Computed values

* Sc3URe8 [P3m1]: GGA-PBEsol (remark: doubtful: the cell and its end members may not have kept one structure) ΔE_mix vs. P63/mmc URe2 and P63/mmc ScRe2 42.73 meV/atom
* trigonal ScU3Re8 [P3m1]: DFT-LDA (remark: doubtful: it includes the strain energy of another functional's geometry) ΔE_mix vs. P63/mmc URe2 and P63/mmc ScRe2 57.00 meV/atom